r²SCAN predicts that BaPdRuO5 (Cmcm) has a magnetic moment per atom of 0.00 μB/atom.

r2SCAN+rVV10 gives CdIn4Sb4Se (R3m) a magnetic moment per atom of 0.00 μB/atom.

r²SCAN gives Li2MgCdAs2 (P-4m2) a magnetic moment per atom of 0.00 μB/atom.

r2SCAN+U+rVV10 gives Tl2NiMnCl6 (P4/mmm) a magnetic moment per atom of 0.00 μB/atom.